Simulation summary

Q: What does a collision-limit estimate on PBE0-D3(BJ) give for the gas-phase reaction Nb(NtBu)(OMe)3 → Nb(NtBu)(OMe)2 + OMe (remark: not checked against measurements)?
A: The log10(k∞,max/s⁻¹) at 200 °C is -26.7, the log10(k∞,max/s⁻¹) at 300 °C is -18.5 and the log10(k∞,max/s⁻¹) at 400 °C is -12.8.

Q: What does a collision-limit estimate on CCSD(T)//PBE0-D3(BJ) give for the gas-phase reaction Ni(dmp)2 → Ni(dmp) + dmp (dmp: 3-dimethylaminopropyl) (remark: not checked against measurements; the program warned about an electronic state)?
A: The log10(k∞,max/s⁻¹) at 200 °C is -15.4, the log10(k∞,max/s⁻¹) at 300 °C is -8.7 and the log10(k∞,max/s⁻¹) at 400 °C is -4.0.

Q: What does a collision-limit estimate on ωB97M(2)//PBE0-D3(BJ) give for the gas-phase reaction ZnCl(OMe) → Zn(OMe) + Cl (remark: not checked against measurements)?
A: The log10(k∞,max/s⁻¹) at 200 °C is -31.1, the log10(k∞,max/s⁻¹) at 300 °C is -22.7 and the log10(k∞,max/s⁻¹) at 400 °C is -16.9.

Task: estimate the a collision-limit estimate on ωB97M-V//PBE0-D3(BJ) result for the gas-phase reaction PCl2(NiPr2) → PCl2 + NiPr2 (remark: not checked against measurements).
Answer: log10(k∞,max/s⁻¹) at 200 °C -13.3, log10(k∞,max/s⁻¹) at 300 °C -7.5 and log10(k∞,max/s⁻¹) at 400 °C -3.4

Task: estimate the a collision-limit estimate on CCSD(T)//PBE0-D3(BJ) result for the gas-phase reaction SnCl3(OEt) → SnCl3 + OEt (remark: not checked against measurements).
Answer: log10(k∞,max/s⁻¹) at 200 °C -15.1, log10(k∞,max/s⁻¹) at 300 °C -9.0 and log10(k∞,max/s⁻¹) at 400 °C -4.7

Q: What does a collision-limit estimate on ωB97M(2)//PBE0-D3(BJ) give for the gas-phase reaction Fe(dmp)3 → Fe(dmp)2 + dmp (dmp: 3-dimethylaminopropyl) (remark: not checked against measurements; a ground state's spin is unsure)?
A: The log10(k∞,max/s⁻¹) at 200 °C is 5.1, the log10(k∞,max/s⁻¹) at 300 °C is 8.1 and the log10(k∞,max/s⁻¹) at 400 °C is 10.2.

Q: What does a collision-limit estimate on ωB97M-V//PBE0-D3(BJ) give for the gas-phase reaction InH2Et → InH2 + Et (remark: not checked against measurements)?
A: The log10(k∞,max/s⁻¹) at 200 °C is -8.8, the log10(k∞,max/s⁻¹) at 300 °C is -4.1 and the log10(k∞,max/s⁻¹) at 400 °C is -0.8.

Q: What does a collision-limit estimate on ωB97M-V//PBE0-D3(BJ) give for the gas-phase reaction YCl3(py) → YCl3 + pyridine (py: pyridine) (remark: not checked against measurements)?
A: The log10(k∞,max/s⁻¹) at 200 °C is 0.4, the log10(k∞,max/s⁻¹) at 300 °C is 3.4 and the log10(k∞,max/s⁻¹) at 400 °C is 5.6.

Q: What does a collision-limit estimate on r2SCAN-D4//PBE0-D3(BJ) give for the gas-phase reaction InH2(SMe) → InH2 + SMe (remark: not checked against measurements)?
A: The log10(k∞,max/s⁻¹) at 200 °C is -14.8, the log10(k∞,max/s⁻¹) at 300 °C is -9.1 and the log10(k∞,max/s⁻¹) at 400 °C is -5.2.

Task: estimate the a collision-limit estimate on ωB97M(2)//PBE0-D3(BJ) result for the gas-phase reaction AlMe2(NMe2) → AlMe(NMe2) + Me (remark: not checked against measurements).
Answer: log10(k∞,max/s⁻¹) at 200 °C -20.9, log10(k∞,max/s⁻¹) at 300 °C -14.0 and log10(k∞,max/s⁻¹) at 400 °C -9.2

Q: What does a collision-limit estimate on ωB97M-V//PBE0-D3(BJ) give for the gas-phase reaction ZnH(OH) → Zn(OH) + H (remark: not checked against measurements)?
A: The log10(k∞,max/s⁻¹) at 200 °C is -21.3, the log10(k∞,max/s⁻¹) at 300 °C is -14.7 and the log10(k∞,max/s⁻¹) at 400 °C is -10.1.

Q: What does a collision-limit estimate on PBE0-D3(BJ) give for the gas-phase reaction AlF2 → AlF + F (remark: not checked against measurements)?
A: The log10(k∞,max/s⁻¹) at 200 °C is -32.6, the log10(k∞,max/s⁻¹) at 300 °C is -24.2 and the log10(k∞,max/s⁻¹) at 400 °C is -18.2.

Q: What does a collision-limit estimate on r2SCAN-D4//PBE0-D3(BJ) give for the gas-phase reaction AlMeCl2(NH2Me) → AlMeCl2 + MeNH2 (remark: not checked against measurements)?
A: The log10(k∞,max/s⁻¹) at 200 °C is 1.6, the log10(k∞,max/s⁻¹) at 300 °C is 4.4 and the log10(k∞,max/s⁻¹) at 400 °C is 6.4.

Task: estimate the a collision-limit estimate on PBE0-D3(BJ) result for the gas-phase reaction GeH2Cl2 → GeH2Cl + Cl (remark: not checked against measurements).
Answer: log10(k∞,max/s⁻¹) at 200 °C -26.3, log10(k∞,max/s⁻¹) at 300 °C -18.7 and log10(k∞,max/s⁻¹) at 400 °C -13.4

Q: What does a collision-limit estimate on PBE0-D3(BJ) give for the gas-phase reaction Ru(C2H4)(CO)4 → Ru(C2H4)(CO)3 + CO (remark: not checked against measurements)?
A: The log10(k∞,max/s⁻¹) at 200 °C is 2.3, the log10(k∞,max/s⁻¹) at 300 °C is 5.1 and the log10(k∞,max/s⁻¹) at 400 °C is 7.0.

Q: What does a collision-limit estimate on r2SCAN-D4//PBE0-D3(BJ) give for the gas-phase reaction SiMe3(OtBu) → SiMe2(OtBu) + Me (remark: not checked against measurements)?
A: The log10(k∞,max/s⁻¹) at 200 °C is -20.5, the log10(k∞,max/s⁻¹) at 300 °C is -13.6 and the log10(k∞,max/s⁻¹) at 400 °C is -8.9.

Task: estimate the a collision-limit estimate on ωB97M(2)//PBE0-D3(BJ) result for the gas-phase reaction MoCl3(NMe2)2 → MoCl2(NMe2)2 + Cl (remark: not checked against measurements; a ground state's spin is unsure).
Answer: log10(k∞,max/s⁻¹) at 200 °C -14.2, log10(k∞,max/s⁻¹) at 300 °C -8.9 and log10(k∞,max/s⁻¹) at 400 °C -5.2

Q: What does a collision-limit estimate on ωB97M-V//PBE0-D3(BJ) give for the gas-phase reaction MoO2(NH2)2 → MoO2(NH2) + NH2 (remark: not checked against measurements)?
A: The log10(k∞,max/s⁻¹) at 200 °C is -21.5, the log10(k∞,max/s⁻¹) at 300 °C is -14.6 and the log10(k∞,max/s⁻¹) at 400 °C is -9.7.

Task: estimate the a collision-limit estimate on CCSD(T)//PBE0-D3(BJ) result for the gas-phase reaction Ga(NMe2) → Ga + NMe2 (remark: not checked against measurements).
Answer: log10(k∞,max/s⁻¹) at 200 °C -17.3, log10(k∞,max/s⁻¹) at 300 °C -11.4 and log10(k∞,max/s⁻¹) at 400 °C -7.2

Q: What does a collision-limit estimate on ωB97M-V//PBE0-D3(BJ) give for the gas-phase reaction LaCp2(SH) → LaCp2 + SH (remark: not checked against measurements)?
A: The log10(k∞,max/s⁻¹) at 200 °C is -28.3, the log10(k∞,max/s⁻¹) at 300 °C is -20.5 and the log10(k∞,max/s⁻¹) at 400 °C is -15.0.

Task: estimate the a collision-limit estimate on CCSD(T)//PBE0-D3(BJ) result for the gas-phase reaction Bi(NEtMe)3 → Bi(NEtMe)2 + NEtMe (remark: not checked against measurements).
Answer: log10(k∞,max/s⁻¹) at 200 °C -1.2, log10(k∞,max/s⁻¹) at 300 °C 2.6 and log10(k∞,max/s⁻¹) at 400 °C 5.3

Task: estimate the a collision-limit estimate on r2SCAN-D4//PBE0-D3(BJ) result for the gas-phase reaction SeMeEt → SeMe + Et (remark: not checked against measurements).
Answer: log10(k∞,max/s⁻¹) at 200 °C -7.0, log10(k∞,max/s⁻¹) at 300 °C -2.5 and log10(k∞,max/s⁻¹) at 400 °C 0.7

Q: What does a collision-limit estimate on r2SCAN-D4//PBE0-D3(BJ) give for the gas-phase reaction Rh(C5Me5)(chd) → Rh(chd) + C5Me5 (chd: 1,3-cyclohexadiene) (remark: not checked against measurements; a structure keeps a stray imaginary mode)?
A: The log10(k∞,max/s⁻¹) at 200 °C is -25.5, the log10(k∞,max/s⁻¹) at 300 °C is -17.3 and the log10(k∞,max/s⁻¹) at 400 °C is -11.5.

Q: What does a collision-limit estimate on ωB97M-V//PBE0-D3(BJ) give for the gas-phase reaction TaF4(SMe) → TaF4 + SMe (remark: not checked against measurements)?
A: The log10(k∞,max/s⁻¹) at 200 °C is -15.4, the log10(k∞,max/s⁻¹) at 300 °C is -9.4 and the log10(k∞,max/s⁻¹) at 400 °C is -5.3.

Task: estimate the a collision-limit estimate on CCSD(T)//PBE0-D3(BJ) result for the gas-phase reaction BF3(PMe3) → BF3 + PMe3 (remark: not checked against measurements).
Answer: log10(k∞,max/s⁻¹) at 200 °C 11.7 and log10(k∞,max/s⁻¹) at 300 °C 12.8

Q: What does a collision-limit estimate on ωB97M(2)//PBE0-D3(BJ) give for the gas-phase reaction Cu(mmp) → Cu + mmp (mmp: 1-methoxy-2-methyl-2-propoxo) (remark: not checked against measurements)?
A: The log10(k∞,max/s⁻¹) at 200 °C is -15.5, the log10(k∞,max/s⁻¹) at 300 °C is -9.9 and the log10(k∞,max/s⁻¹) at 400 °C is -5.9.

Task: estimate the a collision-limit estimate on ωB97M-V//PBE0-D3(BJ) result for the gas-phase reaction Sc(iPr)Cl2 → ScCl2 + iPr (remark: not checked against measurements).
Answer: log10(k∞,max/s⁻¹) at 200 °C -9.2, log10(k∞,max/s⁻¹) at 300 °C -4.3 and log10(k∞,max/s⁻¹) at 400 °C -0.8

Task: estimate the a collision-limit estimate on r2SCAN-D4//PBE0-D3(BJ) result for the gas-phase reaction ZrF4(py) → ZrF4 + pyridine (py: pyridine) (remark: not checked against measurements).
Answer: log10(k∞,max/s⁻¹) at 200 °C 6.6, log10(k∞,max/s⁻¹) at 300 °C 8.5 and log10(k∞,max/s⁻¹) at 400 °C 9.9

Q: What does a collision-limit estimate on PBE0-D3(BJ) give for the gas-phase reaction BiH2(iBu) → BiH2 + iBu (remark: not checked against measurements)?
A: The log10(k∞,max/s⁻¹) at 200 °C is -2.1, the log10(k∞,max/s⁻¹) at 300 °C is 1.5 and the log10(k∞,max/s⁻¹) at 400 °C is 4.1.

Q: What does a collision-limit estimate on ωB97M-V//PBE0-D3(BJ) give for the gas-phase reaction LaCp2(tBu) → LaCp2 + tBu (remark: not checked against measurements)?
A: The log10(k∞,max/s⁻¹) at 200 °C is -6.5, the log10(k∞,max/s⁻¹) at 300 °C is -1.9 and the log10(k∞,max/s⁻¹) at 400 °C is 1.3.

Task: estimate the a collision-limit estimate on PBE0-D3(BJ) result for the gas-phase reaction TeCl(NHMe) → TeCl + NHMe (remark: not checked against measurements; spin-orbit coupling is treated only roughly).
Answer: log10(k∞,max/s⁻¹) at 200 °C -5.2, log10(k∞,max/s⁻¹) at 300 °C -1.2 and log10(k∞,max/s⁻¹) at 400 °C 1.6

Task: estimate the a collision-limit estimate on PBE0-D3(BJ) result for the gas-phase reaction Ba(iPr-fmd)2 → Ba(iPr-fmd) + iPr-fmd (iPr-fmd: N,N'-diisopropylformamidinato) (remark: not checked against measurements).
Answer: log10(k∞,max/s⁻¹) at 200 °C -22.3, log10(k∞,max/s⁻¹) at 300 °C -14.7 and log10(k∞,max/s⁻¹) at 400 °C -9.4